First-principles data

FeNi2O4 (Fd-3m), -0.8% biaxial strain in the (001) plane / PBE (remark: doubtful) / density ρ: 5.926 g cm⁻³ / average nearest-neighbor distance: 1.859 Å / d_min(O–first shell): 1.808 Å / longest center-to-vertex distance in the O coordination polyhedron: 2.009 Å / relative change in the (001) interplanar spacing: 1.255 %
Al8BSi5 (R-3m) / PBEsol / electronic DOS in a window of about ±0.4 eV centered on the Fermi energy: 0.295 states/eV per atom